the gas-phase dissociation TeH(NHtBu)⁺ → Te(NHtBu)⁺ + H was studied in ωB97M-V//ωB97X-D3(BJ) (remark: not checked against measurements; a ground state's spin is unsure; spin-contaminated; the ion is at best metastable), where its reaction energy for dissociation at 0 K equals 2.52 eV. A Ta_i center in monoclinic HfO2 in P2_1/c (charge +3, atom: Hf with 7 O at 2.03 to 2.33 Å and 1 Ta at 2.52 Å, 2.5 Å from the defect) was studied in PBEsol ΔSCF on r²SCAN geometries (remark: such values missed their lab check, which had only other elements; the ground state's spin is unsure; the frozen core may make Hf's shifts 10 to 20% too large; less sure, as charge may have moved towards the hole), where its Hf 4f core-level shift relative to the perfect crystal equals -0.68 eV. An Au_Al center in wurtzite AlN in P6_3mc (μ_tot(q = +2) = 2 μB, μ_tot(q = +1) = 3 μB) was studied in HSE06 + one-dimensional multiphonon theory (remark: such values missed their lab check badly, and real capture can be far faster), where its direct multiphonon hole capture cross-section at 300 K, charge state +1 equals 2.5e-19 cm², its direct multiphonon hole capture cross-section at 150 K, charge state +1 equals 9.3e-22 cm², its direct multiphonon hole capture cross-section at 450 K, charge state +1 equals 2.5e-18 cm², its nonradiative hole capture coefficient at 300 K, direct multiphonon emission, for a centre initially in charge state +1 equals 2.3e-12 cm³/s and its activation energy of the hole capture cross section near 300 K for charge state +1 equals 0.17 eV. Within LAK on r²SCAN geometries, 4H-SiC (P63mc) with In on 0.781% of the C sites (3.8×10²⁰ cm⁻³) (periodic array of neutral dopants, site beside 4 Si (hexagonal), at the undoped r2SCAN lattice, site symmetry 3m, no spin-orbit coupling) (remark: not checked against measurements; another form is close in energy, and other methods may prefer it) is found to have a computed shift in bandgap energy from the undoped to the doped crystal (host-like band edges) of 0.030 eV. Within harmonic transition-state theory on RPBE//rev-vdW-DF2, SiI3N(CH3)2* → N(CH3)2* + SiI3* on the Si-terminated (10-11) surface of hexagonal MoSi2 (remark: the reactant is unbound in this method, so this means little) is found to have a log10(kf/s⁻¹) at 200 °C of -4.1, a log10(kf/s⁻¹) at 300 °C of -1.3 and a log10(kf/s⁻¹) at 400 °C of 0.8. iron cluster (n = 2) on a bare ZrN(100) substrate (most favorable adsorption geometry found, cluster unreacted with the surface) was studied in r²SCAN+rVV10 (remark: this method missed its lab check), where its energy per atom to break the cluster up completely into isolated adatoms on the surface equals 0.06 eV, its energy required to detach a single atom from the cluster onto the bare surface as an isolated adatom equals 0.13 eV, its formation energy per atom with respect to bulk metal equals 1.70 eV and its binding energy per atom relative to free atoms (positive = bound) equals 3.19 eV. an Al adatom on bare InAs(110) was studied in transition-state theory on r²SCAN+rVV10 (remark: this method missed its lab check on barriers; a lower site may have been missed; the adatom is metastable, as it's lower once it enters or rearranges the surface), where its per-path rate constant for hopping in the direction with the second-lowest barrier at 25 °C equals 19 s⁻¹, its per-path rate constant for hopping in the direction with the second-lowest barrier at 100 °C equals 3900 s⁻¹, its per-path rate constant for hopping in the direction with the second-lowest barrier at 250 °C equals 1.7e+06 s⁻¹ and its per-path rate constant for hopping in the direction with the second-lowest barrier at 400 °C equals 4.8e+07 s⁻¹. Within r2SCAN, an O atom (bonded to 2 Ga and 1 Zn at 1.82 to 2.02 Å) in a-GaZnO (Ga:Zn = 1:1) (pristine, quenched model 7) (remark: such values missed their lab check; a learned potential made the glass) is found to have a ¹⁷O C_Q of 4.91 MHz and an electric-field-gradient (EFG) asymmetry η of 0.27. Within r²SCAN-D4 on a saddle from the learned potential OrbMol-v2, the gas-phase protolysis NbH3Cp2 + N2H4 → NbH2(NH2NH)Cp2 + H2 (remark: not checked against measurements; DFT didn't confirm this saddle) is found to have a saddle-point electronic energy on the singlet PES relative to the reactant asymptote of 192.9 kJ mol⁻¹. Within HSE06, La_Al-Ca_Al in α-Al2O3 in R-3c (charge 0, spin 1/2, about C1 symmetry, nucleus: La with 10 O at 2.14 to 2.99 Å, part of the defect, 4.09 Å from the atom with the most spin) is found to have a Voronoi spin population of the atom of 0.033 electrons, a PAW-sphere s spin population of the atom of 0.003 electrons, a spin-up minus spin-down p occupation in the atom's PAW sphere of 0.022 electrons, a d-projected spin magnetization within the atom's PAW sphere of 0.009 electrons and a f-electron spin density integrated over the atomic PAW sphere of 0.003 electrons. further O atom added to Mo(321) with an existing O coverage of 7.8 atoms nm⁻² (1.67 nm² of surface per periodic cell) was studied in rev-vdW-DF2 (remark: the layer rearranges into a higher form than its reference, and a lower one may exist), where its Bader charge on the adsorbate (net) equals -1.07 e, its change in surface work function after adsorption equals 0.04 eV and its largest harmonic frequency of the adsorbed species equals 548 cm⁻¹. A Si atom (in C6H16NSi; bonded to 2 H and N, and to Cl of the surface) of reacted SiH3(NiPr2) (split into C6H16ClNSi (with Cl from the slab, with no bond to the surface) and H (on Ge)) on Si0.5Ge0.5(100)-(2×1), with one Cl on each dimer atom (coverage 0.82 per nm²) was studied in HSE06 ΔSCF on r²SCAN+rVV10 geometries (remark: its lab check passed, but had no case like this; one random arrangement of the alloy; other products may be lower), where its binding energy Eb of the silicon 2p3/2 level with respect to the vacuum level of the surface without adsorbates (calibrated to one measured line) equals 106.46 eV and its Si 2p3/2 relative binding energy (substrate line set to zero) equals 1.03 eV. the reaction Al(Me-amd)Cl* → AlCl* + Me-amd* on Al/Cu-terminated η2-CuAl(001) (axes b < c < a) (Me-amd: N,N'-dimethylacetamidinate) was studied in RPBE//rev-vdW-DF2 (remark: the saddle has no imaginary mode on a rigid slab), where its ETS − EIS, with the adsorbed reactant as initial state equals 0.72 eV. Ag on Hf's site in HfZrO4 in Pc (polar orthorhombic phase, Hf and Zr in alternate (001) planes, charge -2, spin 1/2, about C1 symmetry, nucleus: Ag with 5 O at 2.10 to 2.43 Å, part of the defect and with the most spin) was studied in DD-PBE0 on HSE06 geometries, where its Voronoi spin population of the atom equals 0.518 electrons. An O atom (bonded to 3 In; 3.61 Å from the defect) at an O vacancy (charge 0; the missing O was bonded to 3 In and 1 Ga; nearest metals In at 1.8 Å, In at 2.0 Å, Ga at 2.1 Å, In at 2.7 Å and Ga at 3.7 Å) in a-InGaO (In:Ga = 3:1) was studied in HSE06 on r²SCAN geometries (remark: such values missed their lab check; a learned potential made the glass; it may ionize in a larger cell; the sign means little, as η is near 1), where its ¹⁷O C_Q equals -2.82 MHz. The reaction Si-O + H2S → Si-SH + H-O of one molecule with one Si-O bond in 7 at.% F-doped silica glass (SiOF) modeled as Si36F8O68 (attack at the Si of one SiO4 unit, 1.62 Å bond taken as typical, leaving O shared by 2 Si with a bridging angle of 142°) was studied in PBE0-D3(BJ) on r²SCAN+rVV10 geometries (remark: not checked against measurements; the glass is a bond-switching model), where its energy of the pre-reaction complex relative to the gas-phase molecule and the bare glass equals -0.47 eV. An Ir_Y center in cubic Y2O3 in Ia-3 (at the 8a Wyckoff position with 6 O nearest neighbours, average distance 2.28 Å) was studied in r2SCAN (remark: the spin is unsure), where its unpaired electron count at charge -3 equals 1. Zr_Sc-Zr_Sc in cubic Sc2O3 in Ia-3 (charge state 0, at the Sc site coordinated by 6 O at 2.08–2.16 Å) was studied in r2SCAN (remark: such values missed their lab check), where its initial-state O 1s core-level shift ΔEB with respect to the perfect crystal for the atom at 3.1 Å from the defect centre equals 0.17 eV, its initial-state O 1s core-level shift ΔEB with respect to the perfect crystal for the atom at 3.5 Å from the defect centre equals -0.02 eV, its initial-state O 1s core-level shift ΔEB with respect to the perfect crystal for the atom at 3.8 Å from the defect centre equals 0.17 eV, its initial-state O 1s core-level shift ΔEB with respect to the perfect crystal for the atom at 4.0 Å from the defect centre equals -0.03 eV and its initial-state O 1s core-level shift ΔEB with respect to the perfect crystal for the atom at 5.1 Å from the defect centre equals -0.22 eV. a single Zn adatom on TiN(111) with 1 ML of O occupying the sites of the next N layer was studied in transition-state theory on rev-vdW-DF2 (remark: the same calculation in r2SCAN+rVV10 missed its lab check on barriers; the search for paths was incomplete; a saddle lies slightly off the traced path; an idealized termination; the prefactor is assumed, and may be tenfold off; only a scale, as the barrier is under 3 kT), where its jump rate per path along the easiest diffusion direction at 25 °C equals 4.2e+12 s⁻¹, its jump rate per path along the easiest diffusion direction at 100 °C equals 5.7e+12 s⁻¹, its jump rate per path along the easiest diffusion direction at 250 °C equals 8.7e+12 s⁻¹ and its jump rate per path along the easiest diffusion direction at 400 °C equals 1.2e+13 s⁻¹. Within HSE06 on r²SCAN geometries, an additional Co atom in organosilicate glass (SiCOH) containing one CH3 group for every three Si (Fermi level in the centre of the gap) (remark: not checked against measurements; the glass is a bond-switching model; a higher charge may be more stable) is found to have an energetically favored charge state of 1 e. Mg-doped 4H-SiC (P6₃mc, 1.56% of Si sites substituted, 7.6×10²⁰ cm⁻³) (periodic supercell, dopant charge state q = 0, k site next to 4 C, undoped r2SCAN cell parameters, site point group 3m, SOC not included) was studied in r2SCAN (remark: not checked against measurements; another form is close in energy, and other methods may prefer it), where its band velocity relative to the undoped band's, corrected for the dopant array's band folding, valence band, at the level one hole per dopant would reach equals 0.90, its fraction of spectral weight preserved in the unfolded valence band at the energy that one hole per impurity atom would reach equals 74 %, its Mg share of the valence band at the Fermi level for one hole per dopant equals 0.8 % and its undoped valence-band weight on the to-be-substituted atom at EF for a hole density equal to the dopant density equals 0.4 %. SiH3CH3 adsorbed on silicon-terminated CoSi2(111) with a precoverage of 4.0 cyclopentadienyl per nm² (1.49 nm² of surface per periodic cell) was studied in rev-vdW-DF2 (remark: the layer has a lower arrangement that the search missed), where its Bader charge on the adsorbate (net) equals 0.01 e, its change in surface work function after adsorption equals 0.00 eV and its largest harmonic frequency of the adsorbed species equals 3027 cm⁻¹. A Pd_Ti center in TiC in Fm-3m (chemical-potential range limited by precipitation of the pure elements or by vacancies forming spontaneously, without other compounds as competing phases) was studied in r2SCAN (remark: not checked against measurements), where its Pd impurity formation energy in the Ti-rich limit, referenced to bulk Pd equals 3.88 eV and its Pd impurity formation energy in the C-rich limit, referenced to bulk Pd equals 3.08 eV. Se on O's site in monoclinic ZrO2 in P21/c (charge -1, spin 1/2, on the O site with 3 Zr at a mean 2.09 Å, about C1 symmetry, nucleus: O with 4 Zr at 2.14 to 2.22 Å, 2.16 Å from the atom with the most spin) was studied in HSE06, where its smallest-magnitude principal value of the ¹⁷O hyperfine tensor equals -3.62 MHz, its principal component of A(¹⁷O) with the second-largest magnitude equals 3.74 MHz, its largest-magnitude principal value of the ¹⁷O hyperfine tensor equals 5.45 MHz and its core-polarisation term of the isotropic ¹⁷O HFCC equals 0.43 MHz.